Sc solute atom at the [1-10]-axis Σ3 symmetric tilt CSL boundary on the (112) plane of bcc Mo (Mo-site substitution at the site of greatest compression, GB area per solute 0.73 nm²) was studied in r²SCAN (remark: this method missed its lab check), where its segregation energy relative to a substitutional site in bulk Mo (negative = favorable segregation) equals 0.18 eV.

Within r²SCAN, an O atom (bonded to 3 Ga; 3.25 Å from the defect) at interstitial H (charge -1; as H on metal; nearest metals Ga at 1.6 Å, Ga at 2.3 Å, Ga at 2.6 Å, Ga at 2.7 Å and Ga at 3.1 Å) in amorphous form of Ga₂O₃ (remark: such values missed their lab check; a learned potential made the glass; usually not the lowest form at this charge; includes a lasting rearrangement of the glass) is found to have a ¹⁷O NMR quadrupolar coupling parameter C_Q of 4.85 MHz and an electric-field-gradient (EFG) asymmetry η of 0.60.

AlMe3 adsorbed on AlN(10-10), with one F on each top Al and one H on each top N (coverage 1.08 per nm², intact) was studied in r2SCAN+rVV10, where its shortest Al-F bond length between adsorbate and surface equals 2.02 Å and its maximum change in Al–C bond length upon adsorption equals 0.023 Å.

Within optB88-vdW//rev-vdW-DF2, nitrogen adatom on the (10-11) surface of ruthenium (remark: the same calculation in rev-vdW-DF2 missed its lab check) is found to have a formation energy relative to NH₃(g) and H₂(g) of -0.31 eV.

a vacant O site near the amorphous HfO₂/monolayer WS₂ interface (1.1 Å deep in amorphous HfO₂ from interface 1, site coordinated to 2 Hf, EF = 0 measured from the VBM of 1L WS₂, molecular O₂ reference) was studied in HISS (remark: one site in one model; the defect moves or rebonds away from this site; a lower structure may be missing; not checked against measurements), where its formation energy of the +2 charge state equals -0.25 eV.

Within r²SCAN, tetragonal (P42/nmc) ZrO2 with Ce on 12.5% of the cation sites (clamped to the polar phase's (111) plane at +2% biaxial strain, in its own lowest orientation, one quasi-random Zr28Ce4O64 cell) (remark: not checked against measurements; the tetragonal cell is distorted, and is tetragonal only on average) is found to have a one third of the trace of the optical dielectric tensor of 5.24.

Within HSE06, (Ca, Sn)-codoped w-AlN with Ca on 12.5% and Sn on 12.5% of cation sites (0 GPa, Al₃₆Ca₆Sn₆N₄₈ quasirandom supercell, single configuration) (remark: not checked against measurements) is found to have a lattice constant a of 3.238 Å and a lattice parameter c of 5.145 Å.

Si₃H₈* on the Si-terminated RhSi(011) surface (MnP structure type, axes b < a < c) was studied in r2SCAN+rVV10//rev-vdW-DF2 (remark: the same calculation in rev-vdW-DF2 missed its lab check; some starts fell apart, so it may be short-lived), where its Ead (negative = bound) equals -1.34 eV and its formation energy relative to SiH₄(g) and H₂(g) equals -1.16 eV.

Within transition-state theory with Eckart tunneling on PBE0-D3(BJ)//ωB97X-D3(BJ), the abstraction reaction HfF₄ + H → HfF₃ + HF in the gas phase (remark: not checked against measurements; strong spin-orbit coupling is left out) is found to have a log10 of the high-pressure-limit rate constant (cm³ molecule⁻¹ s⁻¹) at 100 °C of -22.5, a log10 of the high-pressure-limit rate constant (cm³ molecule⁻¹ s⁻¹) at 200 °C of -19.9, a log10 of the high-pressure-limit rate constant (cm³ molecule⁻¹ s⁻¹) at 300 °C of -18.1 and a log10 of the high-pressure-limit rate constant (cm³ molecule⁻¹ s⁻¹) at 400 °C of -16.9.

Within r2SCAN with HSE06 band edges, Sr on In's site in ZnInGaO4 (space group R3m) (remark: a further charge may be stable; this method missed its lab check) is found to have a highest stable charge q of 0.00 e and a lowest stable charge state of -1 e.

The etch step *Zr + *OH + HF(g) + HF(g) → *Zr-F + HF(g) + H2O(g) (HF turning OH into H2O, with a second HF as the proton's relay) on hydroxylated monoclinic ZrO2(-111), with 4.5 bridging OH per nm² (1.33 nm² cell) was studied in ωB97M-V//r2SCAN+rVV10 (remark: not checked against measurements), where its E_ads of both molecules together before reaction (negative if bound) equals -1.81 eV, its reaction energy from the separated reactants to the separated products equals -0.47 eV, its ΔE from separated reactants to adsorbed products, prior to desorption equals -2.38 eV and its total desorption energy of both gaseous products equals 1.91 eV.

SiC (space group P63mc) (4H polytype, in shear on (10-10) along [0001], other stresses relaxed) was studied in r²SCAN (remark: on a coarse k-mesh that may miss the band edges), where its energy gap Eg at the strain of maximum r2SCAN stress equals 0.00 eV.

Tricarbonyl(2,3-dimethylbutadiene)ruthenium adsorbed on a full inhibitor layer of trimethoxy(propyl)silane (bound by Si(nPr)(OMe)3 + H* → SiC5H13O2* + CH4O; 2.8 per nm²) on OH-terminated amorphous SiO₂ (4.1 OH nm⁻²) (1.45 nm² supercell) was studied in ωB97M-V//r2SCAN+rVV10 (remark: not checked against measurements; one patch of a glass that a learned potential made; the slab has a lower form), where its adsorption energy for molecular (undissociated) adsorption, negative if favorable equals -0.67 eV.

Within r2SCAN+rVV10//rev-vdW-DF2, the reaction Ir(acac)* → Ir(CH3C(O)CHC(CH2)O)* + H* on Si-terminated IrSi(011) (axes b < a < c) (acac: acetylacetonate) (remark: this method puts whole depositions too far uphill) is found to have a ΔE_rxn (species adsorbed separately) of -0.29 eV.

the gas-phase electron-impact dissociative ionization SiHCl₂I + e⁻ → H⁺ + SiCl₂I + 2e⁻ was studied in r2SCAN-D4//ωB97X-D3(BJ) (remark: not checked against measurements), where its thermochemical reaction threshold ΔE(0 K) equals 17.15 eV.

Within r2SCAN+rVV10//rev-vdW-DF2, atomic N adsorbed on Ir(111) precovered with 3.9 NH per nm² (1.03 nm² cell) (remark: the same calculation in rev-vdW-DF2 missed its lab check on clean surfaces; the layer rearranges into a lower form than its reference; the search may have missed a lower arrangement of the layer) is found to have a formation energy relative to NH₃(g) and H₂(g) of 0.82 eV and an E_ads − E_ads(clean surface), positive if weaker of 0.30 eV.

The reaction [C2H3O2]* + MoOCl4 → Cl* + [C2H3O2]MoOCl3* at a full inhibitor layer of acetic acid (bound by AcOH + OH* → C2H3O2* + H2O; 5.4 per nm²), less one molecule per cell, on OH-terminated amorphous Al₂O₃ (7.2 OH nm⁻²) (1.11 nm² supercell) was studied in rev-vdW-DF2//r2SCAN+rVV10 (remark: not checked against measurements; one patch of a glass that a learned potential made; the reference layer relaxed to a lower form; the slab has a lower form), where its energy of the transition state with respect to the separated reactants equals 1.26 eV, its activation barrier from the adsorbed state equals 1.93 eV and its reaction energy from the separated reactants to the adsorbed products equals 0.18 eV.

The (F_O + Zn_In) complex in bixbyite In₂O₃ (space group Ia-3) (charge 0, on the In site with 6 O at 2.13 to 2.23 Å, atom: F with 3 In at 2.18 to 2.34 Å, 1 Zn at 2.61 Å and 3 O at 2.73 to 2.80 Å, part of the defect) was studied in r2SCAN ΔSCF (remark: such values missed their lab check, which had only other elements), where its F 1s BE shift referenced to the fluorine-on-oxygen defect with charge +1 equals -0.69 eV, its F 1s BE shift due to initial-state effects, relative to the F-on-O defect at q = +1 equals -0.74 eV and its final-state relaxation contribution to the F 1s BE shift (reference: F on the O sublattice at charge +1) equals 0.05 eV.

A Ga atom (neighbours O at 1.83, 1.84, 1.89, 2.02 and 2.25 Å; nearest metal Zn at 2.96 Å) in amorphous phase of In-Ga-Zn-O with 2:1:1 cation stoichiometry (defect-free, melt-quenched sample 6) was studied in r²SCAN (remark: not checked against measurements; a learned potential made the glass), where its Ga 1s XPS binding energy shift (initial-state approximation) referenced to the mean of all Ga sites in the defect-free film equals -0.22 eV.

Pb_Ti in anatase TiO₂ (μi = μi(pure element) for every species) was studied in r2SCAN with HSE06 band edges (remark: not checked against measurements), where its formation energy (EF = Eg/2) equals 8.18 eV and its stable charge state q at midgap EF equals 0.00 e.

Within transition-state theory on rev-vdW-DF2//r2SCAN+rVV10, the reaction [C5H7O2]* + Hf(NMe2)4 → NMe2* + [C5H7O2]Hf(NMe2)3* (Hf(NMe2)4 = tetrakis(dimethylamido)hafnium) at a full inhibitor layer of acetylacetone (enol) (bound by Hacac → C5H7O2* + ½ H2; 2.7 per nm²) on bare W(110) (1.48 nm² cell, gas at 10 Pa) (remark: not checked against measurements; from a constrained structure, not a true saddle; with estimated vibrations) is found to have a log10 of the rate constant from the adsorbed state in s⁻¹ at 250 °C of -21.2.

A Cl atom (bonded to Si; accepting an H bond from O) of intact adsorbed Si(nPr)Cl3 on hydroxylated (-111) surface of monoclinic HfO₂ with 2.3 terminal and 2.3 bridging OH groups per nm² (θ = 0.76 nm⁻²) was studied in r2SCAN+rVV10 (remark: at best metastable, as a reacted form is lower), where its internuclear distance of the chlorine-silicon bond equals 2.24 Å, its length of the hydrogen bond accepted from oxygen, measured between H and the acceptor equals 2.24 Å and its height along the surface normal, measured from the adsorbate-free slab's topmost heavy atom equals 2.0 Å.

Cu in place of one Si atom 4.5 Å below the Mo/Si-terminated tetragonal MoSi2(110) surface was studied in RPBE on rescaled rev-vdW-DF2 geometries (remark: the same calculation in rev-vdW-DF2 missed its lab check on pure metals; run without spin, though it may be magnetic), where its substitutional formation energy E_form (Cu supplied by solid copper, Si removed to solid silicon) equals 1.69 eV.

Wᵢ in Dy₂O₃ (space group Ia-3) was studied in r2SCAN with HSE06 band edges (remark: a lower state may be missing; spin-orbit coupling matters here, and is left out; less sure for a partly filled d or f shell; a charge may not be stable; the host's gap may be too narrow), where its transition level ε(+2/+1) measured from the VBM equals 3.36 eV and its transition level ε(+2/+1) measured down from the CBM equals 2.09 eV.

Si substitutional at the Ga site of freestanding single-layer GaSe was studied in r2SCAN+rVV10 + spin-orbit coupling (remark: one charge is never the lowest in HSE06 (negative U); such values missed their lab check), where its transition level ε(+1/0) measured from the VBM equals 1.85 eV, its transition level ε(+1/0) measured down from the CBM equals 0.72 eV, its absolute (+1/0) transition level (vacuum level = 0) equals -4.21 eV, its transition level ε(0/-1) measured from the VBM equals 1.93 eV, its transition level ε(0/-1) measured down from the CBM equals 0.64 eV and its absolute (0/-1) transition level (vacuum level = 0) equals -4.13 eV.

the gas-phase reaction SiCl(CH3)3 + SiF(OH)(OSiH3)2 → Si(CH3)3(OSiF(OSiH3)2) + HCl (second reactant: a molecular model of a silanol beside a fluoride; surface modeled: silica) was studied in ωB97X-D3(BJ), where its ΔS_rxn at 298 K and 1 bar equals -43.4 J/(mol K) and its zero-point vibrational energy contribution to the heat of reaction equals -7.8 kJ/mol.

An In atom (bonded to 6 O at 2.08 to 2.32 Å) in amorphous phase of In-Ga-Zn-O with 10:1:1 cation stoichiometry (defect-free, melt-quenched sample 2) was studied in r2SCAN with semicore states (remark: such values missed their lab check, which had only other elements; a learned potential made the glass), where its C_Q(¹¹⁵In) equals 265 MHz.

Within RPBE//rev-vdW-DF2, Rh(cyclo[CH2CHCHCHCHCH])(MeCp) adsorbed on Rh(211) (remark: the same calculation in rev-vdW-DF2 missed its lab check; a bond is so stretched that an adsorbate may be little more than its pieces) is found to have a formation energy w.r.t. Rh(s) + CH₄(g) + H₂(g) of 12.85 eV.

The etch step (*Si)2(*SiH)Si(OH) + H2O(g) → (*Si)2Si(OH)2 + *SiH2 (H2O breaking the Si-Si dimer bond) on Si(100)-(2×1) slab, one OH plus one H per dimer, every OH on the same row side (1.18 nm² surface cell) was studied in transition-state theory on ωB97M-V//r2SCAN+rVV10 with a CCSD(T) cluster correction (remark: r2SCAN+rVV10 missed its lab check on barriers), where its log10 r (r in s⁻¹ per free site) from the gas phase at 1 Torr, 25 °C equals -16.1, its log10 r (r in s⁻¹ per free site) from the gas phase at 1 Torr, 250 °C equals -8.5, its log10 r (r in s⁻¹ per free site) from the gas phase at 1 Torr, 600 °C equals -4.4, its log10 of the rate constant (s⁻¹) from the adsorbed state at 25 °C equals -14.5, its log10 of the rate constant (s⁻¹) from the adsorbed state at 250 °C equals -3.2 and its log10 of the rate constant (s⁻¹) from the adsorbed state at 600 °C equals 2.8.

Within ωB97X-D3(BJ), gaseous SnMe3(SiMe3)⁻ (doublet, anion of: trimethyl(trimethylsilyl)tin) (remark: the ion is at best metastable) is found to have a ZPVE of 5.865 eV.

the gas-phase reaction WBr5 → WBr4 + Br was studied in ωB97M-V//PBE0-D3(BJ) (remark: spin-orbit coupling is treated only roughly), where its BDE at 298 K equals 171.1 kJ/mol, its Gibbs energy change on reaction at 298 K and 1 bar equals 131 kJ/mol, its Gibbs energy change on reaction at 500 K and 1 bar equals 105 kJ/mol and its Gibbs energy change on reaction at 700 K and 1 bar equals 79 kJ/mol.

the gas-phase dissociative electron attachment e⁻ + Mo(O2CH) → Mo⁻ + O2CH was studied in B2GP-PLYP-D3(BJ)//ωB97X-D3(BJ) (remark: not checked against measurements), where its thermochemical reaction threshold ΔE(0 K) equals 3.37 eV.